Sr2SnS3 (C2/c), (001) surface, 15.9 Å film
functional: r²SCAN+rVV10
calculated lowest direct bandgap: 2.174 eV

LaSeO₃F (010) (P2₁/m, monoclinic), thickness t = 7.4 Å
functional: HSE12s
remark: doubtful: the cells may differ in a second way, such as a distortion that only some of them made, so their differences needn't come from the stated change
calculated lowest direct bandgap: 6.102 eV